Relaxed structures from a DFT study of Si on Al's site near the interface of amorphous Al2O3 on amorphous InGaZn4O7

They can include metastable forms and reference structures, such as a clean host or a free molecule. Learned potentials proposed many of the starting structures, and made any amorphous part.

A periodic cell (Al51Ga11In11O155SiZn44, net moment 1 μB), relaxed in r2SCAN:
273
Lattice="11 0 0 0 11 0 0 0 25.5228" pbc="T T T"
Al 3.62 1.347 0.021
Zn 3.532 4.363 0.047
Zn 0.56 1.325 0.225
O 5.481 3.844 0.16
O 8.574 7.75 0.182
Al 10.686 4.555 0.341
Zn 2.228 6.979 0.414
Zn 5.09 8.63 0.41
Ga 6.639 0.494 0.52
Zn 10.519 7.879 0.463
O 7.018 9.726 0.586
In 7.575 5.809 0.692
O 3.204 8.843 0.794
Zn 8.609 2.303 1.427
O 2.988 5.582 1.431
O 6.01 7.195 1.439
O 3.927 1.87 1.68
O 10.412 1.541 1.824
O 6.861 1.366 2.119
O 7.732 3.975 2.058
O 10.852 4.448 2.126
O 0.876 7.584 2.079
In 7.747 8.444 2.144
In 5.673 3.185 2.284
Zn 4.459 6.5 2.388
Zn 1.35 5.665 2.589
O 8.687 6.577 2.551
Zn 2.357 8.894 2.651
Zn 10.709 10.89 2.815
Ga 3.043 0.951 3.045
O 9.54 9.343 2.988
O 1.666 10.68 3.014
Zn 0.323 2.764 3.174
O 4.862 4.865 3.339
Zn 10.501 7.668 3.529
In 8.926 4.803 3.641
O 3.796 7.899 3.617
O 6.957 9.577 3.679
Zn 6.334 0.603 3.842
O 2.153 2.428 3.8
O 4.412 10.967 3.782
O 5.447 2.48 4.411
Zn 5.232 8.988 4.439
O 1.932 5.466 4.455
Ga 8.66 10.01 4.642
O 10.18 3.358 4.706
In 3.406 3.845 4.695
O 10.289 0.166 4.805
Zn 5.73 5.775 4.838
O 0.954 8.399 4.819
O 9.936 6.338 5.036
Zn 2.614 7.283 5.077
Zn 1.05 10.353 5.216
O 7.551 5.019 5.272
O 7.67 0.444 5.365
Zn 4.344 0.635 5.638
O 6.364 7.407 5.572
In 0.352 4.833 5.765
Zn 9.437 1.61 5.895
Ga 8.14 6.865 5.917
O 8.921 8.671 5.894
O 2.49 0.316 6.133
O 4.654 4.679 6.105
In 6.455 3.266 6.179
O 5.003 9.793 6.213
In 10.804 7.994 6.58
O 1.855 3.614 6.663
O 3.285 7.725 6.826
Zn 6.626 10.806 6.903
Zn 1.53 1.686 6.984
O 5.43 1.482 7.061
O 8.209 2.495 7.144
Zn 5.368 8.148 7.222
Zn 2.946 9.654 7.306
O 0.581 6.206 7.438
O 0.852 9.556 7.412
O 10.723 1.524 7.584
O 8.685 6.827 7.751
Zn 4.67 5.128 7.984
O 6.239 4.045 8.234
Zn 2.361 6.824 8.223
O 6.731 9.616 8.418
Zn 9.701 2.899 8.527
Ga 1.973 3.867 8.522
Zn 4.235 1.223 8.557
O 5.57 6.772 8.55
Zn 0.057 10.861 8.577
Zn 6.989 2.338 8.761
Zn 7.286 5.628 8.836
O 2.572 2.153 8.901
Zn 10.234 5.743 8.91
O 3.863 10.334 8.92
In 8.328 8.488 9.089
O 3.117 5.143 9.161
O 0.405 4.045 9.439
O 8.792 4.485 9.364
O 9.499 10.139 9.637
O 5.68 1.42 9.937
O 2.368 7.727 9.872
Zn 5.668 10.24 10.045
O 8.557 2.053 10.08
O 10.419 7.156 10.245
O 1.139 10.991 10.229
O 7.495 7.103 10.427
Zn 5.494 7.301 10.395
In 2.817 9.639 10.636
Ga 8.524 0.356 10.758
In 2.121 1.729 10.947
Ga 1.062 7.269 11.04
Ga 8.418 3.706 11.093
Zn 3.442 5.131 11.209
O 4.721 8.861 11.257
Zn 10.756 9.963 11.303
O 7.129 10.387 11.339
Ga 5.403 2.503 11.375
O 6.603 3.921 11.388
Zn 0.38 4.449 11.383
O 3.702 3.214 11.575
Zn 8.953 6.959 11.704
O 3.439 0.335 11.802
O 9.576 4.979 11.863
O 4.893 6.166 11.985
O 1.155 8.828 12.021
O 0.679 2.678 12.13
O 1.688 5.822 12.107
O 9.727 0.363 12.155
O 9.327 8.652 12.633
Zn 6.454 5.339 12.771
O 8.484 2.685 12.921
Ga 10.165 1.912 13.027
Zn 4.713 7.872 12.957
Zn 7.693 9.606 13.001
O 5.61 1.641 13.141
Al 4.059 0.607 13.387
O 7.957 6.263 13.65
Zn 10.952 8.61 13.617
Zn 9.604 5.3 13.81
Zn 4.283 3.301 13.992
O 2.934 7.687 13.982
Ga 7.102 2.449 14.108
Zn 1.508 2.795 14.106
Al 1.946 6.111 14.051
O 6.233 8.331 14.136
O 2.757 4.504 14.234
O 3.119 1.722 14.264
O 6.169 4.094 14.337
O 0.201 6.785 14.258
O 4.093 10.018 14.327
O 0.126 1.337 14.423
O 10.679 3.913 14.413
O 7.16 10.604 14.616
O 1.301 9.747 14.677
Si 2.785 9.062 14.87
Al 7.499 7.341 14.998
Al 5.717 9.762 15.283
Al 0.361 0.066 15.517
O 7.791 1.876 15.756
O 8.942 7.889 15.882
O 9.732 10.438 15.911
Al 8.117 0.164 15.953
O 1.772 5.968 15.984
O 4.581 3.254 16.14
Al 10.803 3.85 16.135
Al 2.939 4.43 16.138
Al 5.887 4.768 16.061
O 4.319 5.703 16.123
Al 0.184 6.735 16.065
O 1.511 3.249 16.278
O 6.778 6.375 16.262
O 3.056 8.817 16.421
O 5.307 0.161 16.543
O 10.095 5.476 16.636
O 6.228 8.861 16.721
O 0.946 0.514 17.027
O 7.403 4.162 16.966
O 0.342 8.25 17.007
Al 9.718 8.999 16.96
Al 4.837 1.791 17.092
O 9.868 2.901 17.22
Al 1.634 1.982 17.535
Al 7.984 2.546 17.49
Al 8.545 5.372 17.562
Al 3.608 6.243 17.657
O 7.738 10.922 17.693
Al 6.425 7.436 17.831
Al 1.928 8.72 17.779
O 3.302 1.532 17.953
O 3.046 4.604 18
Al 6.06 10.222 17.983
O 6.184 2.321 18.18
O 2.505 7.26 18.549
O 5.101 6.467 18.552
O 7.798 6.596 18.603
O 9.513 9.414 18.674
O 2.227 10.048 18.853
O 8.798 1.86 19.034
O 1.09 2.88 18.956
Al 10.2 3.049 19.093
O 9.163 4.544 19.096
O 5.991 8.791 19.1
Al 8.948 0.106 19.232
O 5.109 0.119 19.336
Al 3.348 0.346 19.273
Al 2.504 4.096 19.599
Al 5.783 3.044 19.72
O 1.136 5.314 20.025
O 3.984 3.043 20.14
O 6.499 4.626 20.099
O 0.756 8.396 20.109
Al 10.024 8.465 20.062
Al 8.21 5.596 20.178
Al 5.247 5.856 20.2
O 10.684 0.254 20.262
Al 2.037 6.972 20.305
Al 1.188 10.143 20.43
O 9.402 6.939 20.486
O 7.776 10.776 20.55
O 3.58 5.54 20.631
Al 5.06 8.594 20.591
O 2.466 0.405 20.808
Al 6.13 0.293 20.885
O 10.499 3.05 20.934
O 3.328 8.293 20.965
O 5.974 2.026 21.152
O 5.891 7.127 21.235
Al 0.512 4.42 21.4
O 9.526 9.157 21.629
Al 10.742 1.447 21.658
O 5.311 9.938 21.672
Al 4.355 2.574 21.868
O 2.13 3.789 21.971
O 8.35 5.546 22.039
O 1.828 6.634 22.122
Al 9.038 7.288 22.204
Al 8.432 10.467 22.227
O 0.962 10.04 22.36
O 9.237 1.123 22.514
Al 3.266 5.31 22.503
Al 2.36 0.3 22.598
O 3.997 1.106 22.77
O 4.72 4.061 22.8
Al 2.977 8.042 22.753
O 1.078 1.61 22.898
O 6.851 0.288 22.987
O 10.755 4.827 22.956
O 7.644 7.928 23.031
Al 5.984 7.202 23.129
O 4.214 6.795 23.153
O 10.447 7.486 23.284
O 7.539 3.361 23.398
Al 8.932 4.575 23.357
Al 10.638 9.291 23.399
Al 5.079 10.523 23.402
O 3.267 9.813 23.482
Al 7.901 1.642 23.553
Al 1.633 3.247 23.734
Al 0.825 6.344 23.668
O 8.988 9.938 23.892
Al 6.028 4.197 24.022
O 2.261 5.057 24.058
O 5.755 8.842 24.116
O 6.539 5.856 24.232
O 1.953 7.835 24.234
Al 7.722 8.886 24.575
O 3.027 2.72 24.701
Al 2.13 9.551 25.017
O 5.049 0.392 25.085
O 0.395 3.141 25.079
O 9.07 4.714 25.133
O 0.312 9.51 25.1
O 8.013 1.461 25.277
O 2.175 0.319 25.444
O 0.346 6.124 25.427

A periodic cell (Al51Ga11In11O155SiZn44, charge +1), relaxed in r2SCAN:
273
Lattice="11 0 0 0 11 0 0 0 25.5228" pbc="T T T"
O 2.17 0.276 0.005
Al 3.612 1.314 0.05
Zn 3.532 4.327 0.059
Zn 0.559 1.303 0.225
O 5.484 3.823 0.179
O 8.558 7.724 0.195
Al 10.68 4.537 0.361
Zn 2.265 6.907 0.351
Zn 5.083 8.612 0.412
Ga 6.639 0.475 0.522
Zn 10.517 7.854 0.457
O 6.997 9.704 0.599
In 7.571 5.804 0.69
O 3.191 8.79 0.789
Zn 8.608 2.313 1.405
O 2.989 5.56 1.453
O 6.02 7.187 1.461
O 3.932 1.881 1.695
O 10.419 1.573 1.848
O 6.864 1.377 2.111
O 7.758 3.987 2.085
O 0.856 7.591 2.106
O 10.846 4.461 2.154
In 7.753 8.452 2.153
In 5.689 3.199 2.279
Zn 4.449 6.515 2.385
Zn 1.343 5.696 2.587
O 8.711 6.61 2.589
Zn 2.341 8.894 2.62
Zn 10.702 10.914 2.8
O 9.542 9.382 3
O 1.668 10.696 3.038
Ga 3.045 0.974 3.052
Zn 0.337 2.788 3.197
O 4.901 4.897 3.343
Zn 10.498 7.705 3.554
O 3.797 7.923 3.614
In 8.963 4.832 3.656
O 6.966 9.609 3.68
Zn 6.341 0.627 3.833
O 2.175 2.463 3.818
O 4.419 10.998 3.786
O 5.452 2.514 4.408
Zn 5.227 9.032 4.407
O 1.952 5.494 4.46
Ga 8.662 10.065 4.638
O 10.24 3.421 4.749
In 3.444 3.889 4.669
O 10.3 0.225 4.812
Zn 5.768 5.822 4.838
O 0.969 8.447 4.85
O 9.963 6.369 5.069
Zn 2.628 7.317 5.082
Zn 1.081 10.415 5.146
O 7.582 5.053 5.279
O 7.675 0.5 5.364
Zn 4.359 0.703 5.631
O 6.414 7.443 5.584
In 0.397 4.897 5.799
Zn 9.479 1.635 5.943
Ga 8.19 6.919 5.929
O 8.961 8.726 5.874
O 2.491 0.39 6.092
O 4.664 4.725 6.093
In 6.479 3.316 6.169
O 5.011 9.833 6.176
In 10.829 8.091 6.617
O 1.855 3.662 6.736
O 3.312 7.747 6.83
Zn 6.607 10.885 6.893
O 5.42 1.564 7.045
Zn 1.547 1.734 6.991
O 8.274 2.585 7.137
Zn 5.408 8.217 7.215
Zn 2.984 9.699 7.197
O 0.605 6.29 7.442
O 0.919 9.603 7.487
O 10.769 1.568 7.646
O 8.771 6.958 7.77
Zn 4.704 5.202 7.97
O 6.295 4.141 8.196
Zn 2.367 6.893 8.248
O 6.744 9.709 8.401
O 5.628 6.837 8.532
Zn 4.258 1.346 8.595
Zn 9.793 3.01 8.563
Ga 2.001 3.886 8.603
Zn 7.089 2.462 8.743
Zn 0.18 10.926 8.678
Zn 7.342 5.726 8.817
O 3.936 10.418 8.754
Zn 10.291 5.878 8.962
O 2.574 2.192 9.052
O 3.145 5.214 9.147
In 8.347 8.635 9.099
O 0.407 4.16 9.446
O 8.833 4.612 9.395
O 9.597 10.216 9.627
O 5.804 1.535 9.882
O 2.371 7.815 9.9
O 8.658 2.182 10.067
Zn 5.723 10.376 10.065
O 1.169 0.022 10.421
O 7.577 7.214 10.405
O 10.554 7.228 10.356
Zn 5.583 7.36 10.381
In 2.94 9.745 10.435
Ga 8.654 0.474 10.668
Ga 8.405 3.812 11.113
In 2.189 1.8 11.202
Zn 3.49 5.238 11.178
Ga 1.167 7.379 11.172
O 4.79 8.918 11.191
O 7.276 10.445 11.239
Ga 5.461 2.577 11.338
O 3.818 0.418 11.427
O 6.598 4.05 11.386
Zn 0.304 4.551 11.409
O 3.8 3.354 11.58
Zn 10.877 10.047 11.572
Zn 8.991 7.044 11.713
O 4.935 6.253 11.946
O 9.502 5.08 11.971
O 0.542 2.771 12.115
O 1.686 5.852 12.116
O 9.653 0.424 12.244
O 1.614 9.015 12.204
O 9.679 8.728 12.517
O 8.348 2.668 12.835
Zn 6.488 5.488 12.83
Zn 4.713 7.949 12.908
Zn 8.124 9.954 12.86
Al 4.063 0.536 13.147
O 5.575 1.636 13.141
Ga 10.068 2.071 13.12
O 2.817 1.673 13.47
O 7.891 6.653 13.69
Zn 4.164 3.24 13.808
Si 2.229 9.079 13.756
Zn 9.433 5.423 13.943
O 2.816 7.585 13.908
O 3.575 10.021 13.996
Ga 7.042 2.462 14.098
Al 1.938 6.047 14.083
Zn 1.413 2.776 14.157
O 2.65 4.425 14.221
O 6.202 4.12 14.328
Zn 10.219 8.34 14.272
O 0.062 1.315 14.419
O 10.303 3.8 14.427
O 0.197 6.595 14.427
O 5.605 8.179 14.524
O 0.946 9.556 14.628
O 7.632 9.765 14.652
Al 7.327 7.864 15.152
Al 0.325 0.027 15.485
O 7.608 1.585 15.641
O 4.171 2.772 15.801
Al 4.833 9.165 15.792
O 9.126 7.939 15.879
Al 8.046 10.878 15.935
Al 6.152 4.932 15.951
Al 10.658 3.712 16.125
Al 3.029 4.24 16.111
O 4.483 5.425 16.069
O 2.014 5.984 16.067
O 9.776 10.483 16.143
O 1.402 3.221 16.219
Al 0.377 6.594 16.249
O 7.032 6.431 16.297
O 5.065 10.873 16.577
O 10.179 5.383 16.728
O 3.531 8.373 16.675
O 6.385 8.772 16.78
O 1.196 0.427 16.854
O 7.478 4.062 16.862
Al 4.7 1.612 16.992
O 0.5 8.193 17.058
Al 9.904 8.977 17.065
O 9.775 2.703 17.187
Al 7.905 2.362 17.422
Al 3.562 6.302 17.418
Al 1.628 1.94 17.49
Al 8.543 5.328 17.562
O 7.66 10.926 17.703
Al 2.151 8.62 17.765
O 3.102 4.535 17.92
Al 6.452 7.379 17.936
O 3.269 1.513 18.025
O 6.056 2.279 18.019
Al 6.055 10.159 18.038
O 5.056 6.424 18.464
O 2.457 7.107 18.587
O 7.796 6.509 18.672
O 9.479 9.342 18.724
O 2.257 9.97 18.849
O 1.019 2.836 18.876
O 8.697 1.807 19.065
Al 10.136 2.959 19.088
O 9.148 4.469 19.088
O 5.964 8.738 19.142
Al 8.914 0.057 19.262
Al 3.337 0.298 19.296
O 5.103 0.081 19.355
Al 2.494 4.074 19.497
Al 5.704 2.973 19.623
O 6.446 4.55 20.028
O 1.129 5.216 20.033
O 3.928 3.01 20.125
Al 5.199 5.8 20.116
Al 10.017 8.391 20.11
O 10.663 0.194 20.245
Al 8.196 5.5 20.197
O 0.741 8.331 20.165
Al 2.025 6.886 20.312
Al 1.179 10.065 20.424
O 9.4 6.858 20.521
O 3.556 5.495 20.634
Al 5.028 8.535 20.626
O 7.742 10.703 20.566
O 2.424 0.354 20.808
Al 6.106 0.26 20.915
O 10.502 2.961 20.929
O 3.296 8.257 20.983
O 5.937 1.999 21.094
O 5.85 7.043 21.218
Al 0.525 4.32 21.406
Al 10.74 1.366 21.668
O 9.506 9.101 21.658
O 5.287 9.891 21.692
Al 4.33 2.557 21.846
O 2.132 3.729 22.038
O 8.314 5.472 22.059
O 1.809 6.571 22.135
Al 9.01 7.217 22.224
Al 8.403 10.409 22.236
O 0.928 10.012 22.368
O 9.224 1.059 22.514
Al 3.256 5.265 22.507
Al 2.341 0.265 22.594
O 3.981 1.078 22.755
O 4.712 4.022 22.815
Al 2.947 8.002 22.754
O 1.057 1.559 22.939
O 6.821 0.27 22.98
O 10.748 4.762 22.959
O 7.614 7.874 23.031
Al 5.957 7.147 23.118
O 4.189 6.767 23.172
O 10.413 7.432 23.311
O 7.534 3.312 23.423
Al 8.933 4.514 23.37
Al 10.606 9.249 23.397
Al 5.051 10.498 23.409
O 3.239 9.795 23.501
Al 7.898 1.595 23.554
Al 0.8 6.296 23.665
Al 1.626 3.209 23.761
O 8.949 9.893 23.904
Al 6.023 4.159 24.026
O 2.261 5.036 24.098
O 5.743 8.812 24.124
O 1.916 7.815 24.228
O 6.517 5.822 24.252
Al 7.686 8.841 24.575
O 3.013 2.68 24.731
Al 2.106 9.524 25.023
O 5.04 0.369 25.099
O 0.388 3.12 25.111
O 0.286 9.493 25.104
O 9.064 4.683 25.151
O 8.029 1.419 25.282
O 0.344 6.1 25.445

A periodic cell (Al51Ga11In11O155SiZn44, charge +1), relaxed in r2SCAN:
273
Lattice="11 0 0 0 11 0 0 0 25.5228" pbc="T T T"
Al 3.616 1.345 0.034
Zn 3.532 4.364 0.042
Zn 0.555 1.324 0.21
O 5.484 3.853 0.169
O 8.568 7.75 0.185
Al 10.684 4.559 0.343
Zn 2.242 6.965 0.388
Zn 10.52 7.885 0.443
Zn 5.089 8.633 0.401
Ga 6.64 0.497 0.517
O 7.012 9.728 0.584
In 7.573 5.817 0.681
O 3.203 8.832 0.794
Zn 8.608 2.311 1.416
O 2.984 5.582 1.434
O 6.012 7.194 1.443
O 3.927 1.876 1.693
O 10.414 1.555 1.831
O 6.862 1.369 2.12
O 7.743 3.986 2.066
O 10.846 4.458 2.133
O 0.867 7.593 2.086
In 7.743 8.453 2.134
In 5.681 3.192 2.274
Zn 4.452 6.511 2.379
Zn 1.343 5.686 2.576
O 8.698 6.599 2.574
Zn 2.349 8.896 2.633
Zn 10.699 10.897 2.802
Ga 3.036 0.954 3.046
O 9.531 9.36 2.977
O 1.657 10.68 3.036
Zn 0.32 2.774 3.171
O 4.86 4.875 3.329
Zn 10.477 7.673 3.52
In 8.927 4.815 3.646
O 3.787 7.903 3.617
O 6.943 9.582 3.667
Zn 6.309 0.616 3.845
O 2.148 2.431 3.809
O 4.394 10.98 3.806
O 5.46 2.503 4.391
O 1.933 5.465 4.444
Zn 5.239 8.969 4.44
Ga 8.641 10.016 4.623
O 10.186 3.373 4.71
In 3.413 3.848 4.665
O 10.273 0.174 4.8
Zn 5.721 5.767 4.836
O 0.926 8.388 4.83
O 9.938 6.321 5.05
Zn 2.6 7.295 5.07
Zn 1.03 10.341 5.189
O 7.546 5.022 5.276
O 7.655 0.442 5.363
O 6.343 7.396 5.577
Zn 4.303 0.572 5.672
In 0.361 4.837 5.751
O 8.908 8.655 5.844
Zn 9.419 1.589 5.911
Ga 8.118 6.867 5.921
O 4.629 4.671 6.097
O 2.446 0.278 6.158
In 6.438 3.255 6.174
O 5.016 9.773 6.209
In 10.767 7.972 6.582
O 1.817 3.601 6.663
O 3.254 7.726 6.828
Zn 6.619 10.8 6.904
O 5.398 1.474 7.043
Zn 1.51 1.67 7.001
O 8.192 2.491 7.139
Zn 5.345 8.152 7.237
O 0.563 6.185 7.432
O 0.796 9.519 7.447
Zn 2.864 9.626 7.351
O 10.7 1.514 7.59
O 8.695 6.865 7.749
Zn 4.657 5.124 7.979
O 6.229 4.048 8.214
Zn 2.339 6.813 8.223
O 6.729 9.615 8.423
Zn 9.685 2.888 8.538
Ga 1.955 3.858 8.52
O 5.558 6.767 8.546
Zn 4.221 1.211 8.559
Zn 0.03 10.854 8.597
Zn 6.975 2.349 8.767
Zn 7.274 5.634 8.84
O 2.552 2.142 8.883
Zn 10.218 5.742 8.922
O 3.843 10.322 8.913
O 3.098 5.139 9.142
In 8.323 8.502 9.133
O 8.774 4.486 9.349
O 0.385 4.039 9.429
O 9.487 10.152 9.663
O 5.667 1.418 9.928
O 2.346 7.73 9.863
O 8.534 2.059 10.074
Zn 5.663 10.242 10.05
O 10.395 7.163 10.24
O 1.134 10.992 10.23
O 7.482 7.093 10.427
Zn 5.479 7.295 10.394
In 2.808 9.635 10.646
Ga 8.518 0.376 10.791
In 2.111 1.727 10.948
Ga 1.038 7.281 11.035
Ga 8.398 3.707 11.093
Zn 3.426 5.128 11.212
O 4.715 8.859 11.252
Zn 10.754 10.005 11.348
O 7.127 10.381 11.339
Ga 5.385 2.505 11.368
O 6.578 3.932 11.361
Zn 0.372 4.446 11.38
O 3.68 3.209 11.528
Zn 8.936 6.96 11.722
O 3.436 0.335 11.796
O 9.566 4.976 11.85
O 4.878 6.165 11.978
O 1.145 8.832 12.021
O 0.688 2.691 12.135
O 1.675 5.825 12.086
O 9.732 0.418 12.168
O 9.323 8.667 12.624
Zn 6.436 5.333 12.769
O 8.447 2.686 12.896
Zn 4.708 7.87 12.959
Zn 7.678 9.601 13.008
O 5.603 1.643 13.123
Ga 10.157 1.977 13.076
Al 4.066 0.594 13.381
O 7.948 6.265 13.631
Zn 10.94 8.598 13.622
Zn 9.595 5.294 13.804
Zn 4.286 3.291 14.032
Al 1.937 6.104 14.04
O 2.925 7.675 13.97
Ga 7.088 2.446 14.105
Zn 1.53 2.761 14.105
O 6.233 8.326 14.132
O 2.74 4.489 14.218
O 0.175 6.752 14.23
O 3.14 1.705 14.274
O 6.159 4.094 14.334
O 4.089 10.002 14.319
O 0.161 1.303 14.402
O 10.587 3.823 14.385
O 7.146 10.606 14.611
O 1.292 9.719 14.683
Si 2.781 9.046 14.869
Al 7.498 7.333 14.995
Al 5.712 9.755 15.285
Al 0.356 0.047 15.517
O 7.785 1.875 15.745
Al 8.109 0.162 15.947
O 8.963 7.863 15.865
O 9.72 10.425 15.901
O 1.744 5.96 15.955
Al 0.152 6.724 16.047
O 4.574 3.254 16.143
Al 10.767 3.809 16.11
Al 2.909 4.44 16.133
Al 5.876 4.765 16.066
O 4.302 5.702 16.116
O 1.487 3.242 16.258
O 6.771 6.369 16.254
O 3.058 8.801 16.419
O 5.296 0.151 16.542
O 10.075 5.443 16.598
O 6.256 8.859 16.716
O 0.932 0.505 17.026
O 7.391 4.151 16.97
O 0.336 8.232 17.003
Al 9.714 8.987 16.957
Al 4.825 1.784 17.091
O 9.853 2.873 17.221
Al 1.619 1.977 17.526
Al 7.968 2.53 17.495
Al 8.541 5.356 17.556
Al 3.615 6.237 17.662
O 7.733 10.938 17.691
Al 6.427 7.431 17.83
Al 1.923 8.706 17.774
O 3.288 1.529 17.945
O 3.027 4.604 17.988
Al 6.059 10.22 17.981
O 6.171 2.313 18.18
O 5.11 6.45 18.549
O 2.507 7.251 18.549
O 7.804 6.592 18.592
O 9.502 9.411 18.668
O 2.222 10.039 18.845
O 1.081 2.879 18.946
O 8.782 1.864 19.051
Al 10.192 3.042 19.094
O 9.17 4.545 19.09
O 5.976 8.785 19.092
Al 8.942 0.108 19.233
O 5.1 0.115 19.329
Al 3.339 0.34 19.262
Al 2.494 4.09 19.585
Al 5.779 3.043 19.719
O 1.136 5.306 20.029
O 3.978 3.048 20.136
O 6.501 4.624 20.101
O 0.749 8.39 20.103
Al 10.017 8.465 20.059
Al 8.212 5.591 20.174
Al 5.247 5.853 20.203
O 10.678 0.249 20.259
Al 2.034 6.967 20.305
Al 1.184 10.136 20.421
O 9.392 6.94 20.486
O 7.766 10.769 20.549
O 3.578 5.542 20.633
Al 5.052 8.596 20.59
O 2.458 0.405 20.798
Al 6.119 0.293 20.874
O 10.501 3.044 20.936
O 3.319 8.296 20.967
O 5.963 2.023 21.151
O 5.885 7.129 21.235
Al 0.513 4.413 21.403
O 9.524 9.157 21.632
Al 10.739 1.44 21.658
O 5.303 9.943 21.671
Al 4.344 2.577 21.864
O 2.13 3.784 21.985
O 8.351 5.542 22.04
O 1.822 6.631 22.124
Al 9.032 7.285 22.204
Al 8.423 10.464 22.226
O 0.962 10.034 22.353
O 9.232 1.12 22.513
Al 3.262 5.311 22.504
Al 2.357 0.298 22.585
O 3.987 1.109 22.772
O 4.715 4.06 22.806
Al 2.97 8.045 22.751
O 1.072 1.601 22.91
O 6.846 0.287 22.997
O 10.757 4.821 22.963
O 7.639 7.924 23.032
Al 5.977 7.204 23.126
O 4.207 6.799 23.158
O 10.439 7.484 23.29
O 7.537 3.361 23.406
Al 8.933 4.572 23.357
Al 10.632 9.293 23.387
Al 5.075 10.532 23.4
O 3.26 9.821 23.489
Al 7.898 1.641 23.551
Al 1.629 3.244 23.738
Al 0.817 6.343 23.664
O 8.984 9.937 23.892
Al 6.027 4.198 24.021
O 2.261 5.06 24.067
O 5.751 8.846 24.115
O 6.532 5.858 24.237
O 1.944 7.84 24.232
Al 7.716 8.887 24.569
O 3.018 2.717 24.715
Al 2.126 9.555 25.018
O 5.045 0.396 25.092
O 0.39 3.142 25.087
O 9.067 4.716 25.138
O 0.306 9.521 25.096
O 8.017 1.462 25.279
O 0.346 6.126 25.432
O 2.173 0.312 25.492
